Computed values

Crystal	Symmetry	Theory	Density of states within about 0.2 eV of the Fermi energy [states/eV per atom]	Mean Fermi speed [10⁵ m/s]
NbTe₂	R3m, No. 160	rVV10	1.017	2.372